epitaxial Al₀.₂₅Ga₀.₇₅N constrained to the in-plane lattice of its GaN(0001) substrate, Ga atom (bonded to 3 N at 1.94 Å; 2.0 Å from the defect's centre; 3.5 Å into the Al0.25Ga0.75N from the interface at the N face (000-1) of GaN) at an N vacancy (charge +1; 4.1 Å into the Al0.25Ga0.75N from the interface at the N face (000-1) of GaN) in a stack
functional: HSE06 ΔSCF
remark: atoms' shifts narrowly missed their lab check; one small model of the interface; the alloy is an ordered stand-in
change in the same atom's Ga 2p binding energy on introducing the defect: 0.57 eV

gas-phase formation of TiH₄ and AlH₂Br from TiH₃Br and AlH₃ via ligand exchange
functional: CCSD(T)//ωB97X-D3(BJ)
remark: not checked against measurements
ΔH_r(T = 298 K): 59.2 kJ mol⁻¹

a Ge dangling bond (backed by two Si and one Ge) near the interface of SiO2 on relaxed Si0.25Ge0.75(001), 1.4 Å into the Si0.25Ge0.75 from interface 1, total charge 0, reaction: Ge• + NH3 → Ge-NH2 + H
functional: HSE06 + transition-state theory with a kT/h prefactor
remark: one path at one site in one model; the bonds that change differ from those named; the released atom ends up bonded, not free; an end point may not be fully relaxed; the products have a lower arrangement; not checked against measurements
log10 of the reverse-reaction rate per second with zero-point vibrational energy correction, 125 °C: 1.9
log10 of the reverse-reaction rate per second with zero-point vibrational energy correction, 400 °C: 6.7

hydroxylated monoclinic ZrO₂(1̄11) surface (4.5 bridging OH/nm²), N atom (bonded to 3 C; one of 2 alike) of intact adsorbed 1,3-dimethylimidazol-2-ylidene, adsorption density 0.75 nm⁻²
functional: r²SCAN+rVV10
remark: a bond of the surface opens
d_min(N–C): 1.36 Å
maximum N–C bond length: 1.46 Å
z coordinate relative to the highest non-hydrogen atom of the slab without adsorbate: 2.1 Å

HCOOH* → HCOO* + H* on Cp-precovered Ir(111) (1.9 Cp/nm²), 1.61 nm² surface supercell
functional: harmonic transition-state theory on r²SCAN+rVV10//rev-vdW-DF2
remark: the same calculation in rev-vdW-DF2 missed its lab check on clean surfaces' barriers; the layer has a lower arrangement that the search missed; any barrier to entering the layer is left out
log10 of the reactive sticking coefficient at 300 °C, neglecting site blocking by the layer: 0.0

SiO₂(101) surface (α-cristobalite) bearing 4.9 OH/nm² as single silanols, reaction O-Sb(OEt)2* + Se(SiMe3)2 → O-Sb(OEt)(Se(SiMe3))* + SiMe3(OEt) (ligand swap with a co-reactant; following O-H* + Sb(OEt)3 → O-Sb(OEt)2* + EtOH; the grafted Sb is bonded to one O of the surface), surface cell area 1.63 nm²
functional: ωB97M-V//r²SCAN+rVV10
remark: not checked against measurements; includes a rearrangement after desorption
overall reaction barrier, maximum energy rise from any state to a subsequent state, including product desorption: 1.02 eV

Si₂H₆* → SiH₃SiH₂* + H* on Cl-precovered Ni/Si-terminated NiSi(111) (6.9 Cl/nm²), 1.16 nm² surface supercell
functional: harmonic transition-state theory on RPBE//rev-vdW-DF2
remark: the surface itself rearranges; the reactant is unbound in this method, so this means little
log10 of the rate constant of the forward reaction in s⁻¹ at 200 °C: 9.5
log10 of the rate constant of the forward reaction in s⁻¹ at 300 °C: 9.9
log10 of the rate constant of the forward reaction in s⁻¹ at 400 °C: 10.2

cubic GaAs, Ga-Ga pair (Ga(As)–Ga(As)), charge +1, spin 1/2, about Cs symmetry, nucleus: As with 4 Ga at 2.45 to 2.47 Å, 3.39 Å from the atom with the most spin, mean of 2 alike
functional: hybrid DFT (HSE06)
remark: the ground state is unsure; the isotropic part lacks core polarization; in a test radical the isotropic part was over 25% off the all-electron value
⁷⁵As hyperfine principal component A_1 (ordered by increasing magnitude): 23.3 MHz
intermediate-magnitude principal value of the ⁷⁵As hyperfine tensor: 25.7 MHz
⁷⁵As principal hyperfine coupling constant of largest magnitude: 93.0 MHz

HfZrO₄ (Pc, No. 7), Al-F pair (Al(Zr)–F(O)), polar orthorhombic phase, Hf and Zr in alternate (001) planes, charge +1, spin 1/2, on the O site with 2 Hf and 1 Zr at a mean 2.11 Å, about C1 symmetry, nucleus: Hf with 7 O at 2.02 to 2.30 Å, 2.3 Å from the atom with the most spin
functional: DD-PBE0 on HSE06 geometries
remark: a lower, rearranged state exists
net unpaired spin inside the atomic Voronoi polyhedron: -0.006 electrons

the aqueous cleavage of the Si-Si bond of SiH(SiH3)2-SiH3 (a cluster model of silicon) by F⁻, 4 further explicit waters, etchant at 1 mol/L, associative path
functional: B3LYP-D4/C-PCM
remark: this method missed its lab check
free energy rise between the two structures that determine the ωB97M-V barrier (25 °C): 125.5 kJ mol⁻¹

monoclinic HfO₂, Y-vacancy pair (Y(Hf)–V(O)), on O bonded to 3 Hf at 2.08 Å on average, magnetization 0 μB per cell at charge +1 and 1 μB per cell at charge 0, not the lowest-energy form at charge 0
functional: DD-r²SCAN
remark: such values missed their lab check
free-to-bound emission linewidth at 0 K (electron capture in charge state +1): 0.53 eV

InMe3 adsorbed on Ge(111), with one H on each top Ge atom, coverage 0.80 per nm², reacted: split into InC2H6 (on Ge) and CH4 (with H from the surface, unbound), 1 In-C bond opened
functional: HSE06-D3//r²SCAN+rVV10
remark: not checked against measurements; other products may be lower
reactive adsorption energy from the gas (negative if exothermic): -1.79 eV

NH on the (101) face of Al/Cu-terminated θ-CuAl₂
functional: r²SCAN+rVV10//rev-vdW-DF2
remark: the same calculation in rev-vdW-DF2 missed its lab check
energy of formation from NH₃(g) and H₂(g): -0.66 eV

clean W(110) surface, O atom (bonded to C, and to 2 W of the surface) of intact adsorbed RuCpEt(CO)2, adsorption density 0.88 nm⁻²
functional: PBEsol ΔSCF on r²SCAN+rVV10 geometries
remark: its lab check passed, but had no case like this
O 1s binding energy (referenced to the Fermi level, calibrated to one measured line): 531.70 eV

amorphous indium gallium oxide with an atomic In:Ga ratio of 1:1, In atom (bonded to 6 O; 2.80 Å from the defect) at an O vacancy with one H 3.2 Å away (charge -1; as H on metal; the missing O was bonded to 3 In and 1 Ga; the metals nearest to the vacant site are Ga at 1.7 Å, In at 1.8 Å, In at 2.5 Å, Ga at 3.6 Å and Ga at 3.7 Å)
functional: DFT (r2SCAN)
remark: such values missed their lab check, which had only other elements; a learned potential made the glass; metals trap two of the electrons, and in HSE06 such forms are almost never as stable as charge +1
indium-115 quadrupolar coupling C_Q: -176 MHz
η (EFG): 0.25

SiH₃SiHSiH₃* on Si-terminated C54-TiSi₂(111) with 3.7 preadsorbed N(CH₃)₂* per nm², 1.36 nm² surface supercell
functional: rev-vdW-DF2
remark: this method missed its lab check on clean surfaces; the surface itself rearranges; the layer rearranges into a higher form than its reference, and a lower one may exist
energy of formation from SiH₄(g) and H₂(g): 0.15 eV
ΔΔE_ads vs. clean surface (positive = weaker binding): 0.89 eV